Computed values

(0001) CaAs$_{2}$O$_{6}$ surface [P$\bar{3}$1m], a half-occupied layer of Ca termination above 3 O | r2SCAN meta-GGA | position of filled surface states above the valence band edge 0.27 eV | unoccupied surface-state depth (E$_{c}$ − E$_{ss}$) 0.32 eV | tensile surface stress τ averaged over in-plane directions -1.4 N/m